DFT results

Formula, Symmetry, System, Theory, Remark, E_form [eV]
Y5Bi4S, #87, "neutral S-on-Bi antisite, 30-atom simulation cell, with respect to the elemental phases", HSE06, doubtful: it includes the strain energy of another functional's geometry, -1.47